Computed values

With PET-OMat-S (machine-learned potential), we obtain for a neutral vacant Ti site in tetragonal strontium titanium oxide (vs. pure elements, 40 atoms/cell) an E_form of 14.39 eV.
Calculations on a (100)-oriented surface of orthorhombic Co2TaTiSi2 (#31) (3.6 Å slab) with DFT-PBEsol yield a density of states N(E) averaged over approximately EF ± 0.2 eV of 0.964 states/eV per atom.
With DFT-PBEsol, we obtain for a Sn substitutional on In (site 2 of 2) in monoclinic Al2InP3 (#8) (1 out of 6) a cell length a of 14.67 Å, a b of 3.948 Å, a c lattice constant of 9.442 Å, an average of the 4 shortest interatomic distances from the doping site of 2.564 Å and a relative change in mean atomic volume of 0.284 %.
With DFT-PBEsol, we obtain for a neutral Hf vacancy (6-fold site) in η-Hf3N2 (R-3m) (35-atom cell, N-rich) an E_form of 1.03 eV.